Crystal; System; Theory; Remark; ΔETS relative to the clean surface (gas-phase reference for both) [eV]
the reaction Ru(CH2CHCH2)2(cod)* + O* → Ru(CH2CHCH2)(cod)* + CH2CHCH2O* on Ru(0001) precovered with 7.5 O per nm²; 1.59 nm² cell, cod: 1,5-cyclooctadiene; optB88-vdW//rev-vdW-DF2; "the same calculation in rev-vdW-DF2 missed its lab check on clean surfaces' barriers; the barrier may be too high, as the path starts above the reactants' lowest state; only an estimate, as no saddle converged; the clean surface's cell may differ in width; the clean surface's value is doubtful"; 0.58
reaction Rh(EtCp)(chd)* → Rh(chd)* + (EtCp)* on Rh(211) precovered with 1.1 (EtCp) per nm²; 1.78 nm² cell, chd: 1,3-cyclohexadiene; rev-vdW-DF2; "this method missed its lab check on clean surfaces' barriers; DFT didn't follow the whole path; the clean surface's value is doubtful"; 0.33
reaction IrCp(CO)2* → Ir(CO)2* + (Cp)* on Ir(111) precovered with 7.4 O per nm²; cell cross-section 1.61 nm^2; r2SCAN+rVV10//rev-vdW-DF2; "the same calculation in rev-vdW-DF2 missed its lab check on clean surfaces' barriers; the barrier may be far too high, as the path may not begin at the reactant's lowest pose; DFT didn't follow the whole path; it binds differently on the clean surface"; 1.85